SrNiP [P-6m2] was studied in r2SCAN, where its formation energy equals -0.95 eV/atom.
alpha-MgPd<sub>3</sub> was studied in r2SCAN, where its formation energy equals -0.47 eV/atom.
cubic KPtAs [P2<sub>1</sub>3] was studied in r2SCAN, where its formation energy equals -0.65 eV/atom.
Within r2SCAN, Na2LiCu3N2 [C2/m] is found to have a formation energy of -0.14 eV/atom.
Within r²SCAN+rVV10, Li2BaSrBi2 [P-6m2] is found to have a formation energy of -1.02 eV/atom.
Within r2SCAN, hexagonal Li<sub>7</sub>B<sub>2</sub> [P-6m2] is found to have a formation energy of -0.08 eV/atom.
Within r2SCAN, rhombohedral LuZnPO [R-3m] is found to have a formation energy of -2.03 eV/atom.
Within r2SCAN, orthorhombic Re<sub>2</sub>Al<sub>3</sub>Ge [Amm2] is found to have a formation energy of -0.27 eV/atom.